Calculated properties

PBEsol run on CaN6 (Fddd, #70), As substituting for N (AsN) (2-fold site), substituted fraction x = 1/36 finished: substitution energy = 3.5 eV
HSE06 run on Ba5Ga5Sn (P-6m2, #187), Hf substituting for Ba (HfBa) (14-fold site), substituted fraction x = 1/15 finished: substitution energy = 2.0 eV
HSE06 run on TiNbGe (P4/nmm, #129), Mn substituting for Ti (MnTi), substituted fraction x = 1/8 finished: substitution energy = 2.0 eV
PET-OMat-S (machine-learned potential) run on BaRu4Sb12 (Im-3, #204), Co substituting for Ru (CoRu), substituted fraction x = 1/8 finished: substitution energy = 0.0 eV
PBEsol run on Ga5Al3Sb8 (Cmm2), As substituting for Sb (next to 3 Al and 1 Ga), 1 in 16 finished: substitution energy = -0.4 eV
r2SCAN run on super-Cmcm indium monoantimonide, Co substituting for In (CoIn) (site 1 of 2), substituted fraction x = 1/12 (remark: doubtful: it includes the strain energy of another functional's geometry) finished: substitution energy = 1.7 eV
HSE06 run on NbVP (P31m, #157), W substituting for vanadium (W_V), substituted fraction x = 1/9 finished: substitution energy = 1.1 eV
PBEsol run on UI2O8 (P2_1/c, #14), P substituting for O (PO) (site 2 of 4), substituted fraction x = 1/32 finished: substitution energy = 6.2 eV